Computed values

Ni2Ag3 (I4/mmm) was studied in DFT-r2SCAN, where its computed electronic band gap equals 0.00 eV.